Computed values

GGA-PBEsol predicts that hexagonal LaCu2Al3 in #191 has a volume of 17 Å³ per atom.
PET-OMAD-S+D3(BJ) (machine-learned potential) gives rhombohedral In5Al2P4As3 in #160 (+1.6% biaxial strain in the (0001) plane) an energy relative to the unstrained cell of 4.989 meV/atom and a mean in-plane stress, positive in tension of 2.056 GPa.
GGA-PBEsol gives A15 V3Co an electron-phonon coupling constant λ of 0.292 and an electrons' mean free path at 300 K of 5.224 nm.
r2SCAN+rVV10 predicts that hexagonal V3SnC2 in #194 has an energy of formation of -0.5 eV per atom.
PET-MAD-S 1.6 (machine-learned potential) predicts that trigonal In3NSb2 in #156 has a volume of 28 Å³ per atom.
GW (G0W0@r2SCAN) predicts that tetragonal K3H2F in #139 has a calculated smallest direct gap of 7.167 eV.
TASK predicts that monoclinic ordered BiSeBr0.75Cl0.25 in #8 has a mean electron mass of 0.40 electron masses.
GGA-PBEsol gives monoclinic Sc6In3P2N in #12 a bulk modulus of 80 GPa.